gaseous TaF5(OH2)⁻, doublet, anion of: aquapentafluorotantalum by ωB97X-D3(BJ) -> Hirshfeld charge on the Ta atom 0.55 e, least positive Hirshfeld charge on one F atom -0.36 e, most positive Hirshfeld charge on one F atom -0.30 e, Hirshfeld charge on the aqua ligand 0.10 e, Hirshfeld spin population on the Ta atom 0.81, lowest Hirshfeld spin population on one F atom 0.01
gaseous Ta(NtBu)Br3⁺, doublet, cation of: tribromo(tert-butylimido)tantalum by ωB97X-D3(BJ) -> Hirshfeld charge on the Ta atom 0.63 e, Hirshfeld charge on the tert-butylimido ligand 0.26 e, least positive Hirshfeld charge on one Br atom 0.02 e, most positive Hirshfeld charge on one Br atom 0.07 e, Hirshfeld spin population on the Ta atom 0.09, Hirshfeld spin population on the tert-butylimido ligand 0.80
gaseous TaCl5(py), name: pentachloro(pyridine)tantalum by ωB97X-D3(BJ) -> Hirshfeld charge on the Ta atom 0.56 e, least positive Hirshfeld charge on one Cl atom -0.18 e, most positive Hirshfeld charge on one Cl atom -0.11 e, Hirshfeld charge on the pyridine ligand 0.26 e
gaseous TaCl4I⁺, doublet, cation of: tetrachloroiodotantalum by ωB97X-D3(BJ) -> Hirshfeld charge on the Ta atom 0.61 e, least positive Hirshfeld charge on one Cl atom -0.03 e, most positive Hirshfeld charge on one Cl atom 0.04 e, Hirshfeld charge on the I atom 0.36 e, Hirshfeld spin population on the Ta atom 0.01, lowest Hirshfeld spin population on one Cl atom 0.00
gaseous TaCl3(NEtMe)⁺, singlet, cation of: trichloro(ethylmethylamido)tantalum by ωB97X-D3(BJ) -> Hirshfeld charge on the Ta atom 0.74 e, least positive Hirshfeld charge on one Cl atom -0.02 e, most positive Hirshfeld charge on one Cl atom 0.02 e, Hirshfeld charge on the ethylmethylamido ligand 0.28 e
gaseous Ta(vinyl)F4⁺, doublet, cation of: tetrafluoro(vinyl)tantalum by ωB97X-D3(BJ) -> Hirshfeld charge on the Ta atom 1.14 e, Hirshfeld charge on the vinyl ligand 0.40 e, Hirshfeld charge on each F atom -0.13 e, Hirshfeld spin population on the Ta atom 0.09, Hirshfeld spin population on the vinyl ligand 0.88, Hirshfeld spin population on each F atom 0.00
gaseous TaF2(OH)⁻, doublet, anion of: difluoro(hydroxo)tantalum by ωB97X-D3(BJ) -> Hirshfeld charge on the Ta atom -0.05 e, Hirshfeld charge on each F atom -0.32 e, Hirshfeld charge on the hydroxo ligand -0.32 e, Hirshfeld spin population on the Ta atom 0.92, Hirshfeld spin population on each F atom 0.01, Hirshfeld spin population on the hydroxo ligand 0.05
gaseous TaH2F3⁻, doublet, anion of: trifluorodihydridotantalum by ωB97X-D3(BJ) -> Hirshfeld charge on the Ta atom 0.35 e, Hirshfeld charge on each H atom -0.21 e, least positive Hirshfeld charge on one F atom -0.35 e, most positive Hirshfeld charge on one F atom -0.29 e, Hirshfeld spin population on the Ta atom 0.87, Hirshfeld spin population on each H atom 0.05
gaseous Ta(allyl)Cl4⁻, doublet, anion of: (allyl)tetrachlorotantalum by ωB97X-D3(BJ) -> Hirshfeld charge on the Ta atom 0.43 e, Hirshfeld charge on the allyl ligand -0.24 e, least positive Hirshfeld charge on one Cl atom -0.33 e, most positive Hirshfeld charge on one Cl atom -0.28 e, Hirshfeld spin population on the Ta atom 0.69, Hirshfeld spin population on the allyl ligand 0.16
gaseous TaCl4(NHtBu)⁺, doublet, cation of: (tert-butylamido)tetrachlorotantalum by ωB97X-D3(BJ) (remark: the ion is at best metastable) -> Hirshfeld charge on the Ta atom 0.67 e, least positive Hirshfeld charge on one Cl atom -0.07 e, most positive Hirshfeld charge on one Cl atom 0.01 e, Hirshfeld charge on the tert-butylamido ligand 0.45 e, Hirshfeld spin population on the Ta atom -0.01, lowest Hirshfeld spin population on one Cl atom 0.00
gaseous TaF2(NH2), name: amidodifluorotantalum by ωB97X-D3(BJ) -> Hirshfeld charge on the Ta atom 0.49 e, Hirshfeld charge on each F atom -0.22 e, Hirshfeld charge on the amido ligand -0.05 e
gaseous TaCl4(dmae)⁺, doublet, cation of: tetrachloro(2-dimethylaminoethoxo)tantalum by ωB97X-D3(BJ) -> Hirshfeld charge on the Ta atom 0.66 e, least positive Hirshfeld charge on one Cl atom -0.06 e, most positive Hirshfeld charge on one Cl atom 0.06 e, Hirshfeld charge on the 2-dimethylaminoethoxo ligand 0.32 e, Hirshfeld spin population on the Ta atom 0.01, lowest Hirshfeld spin population on one Cl atom 0.00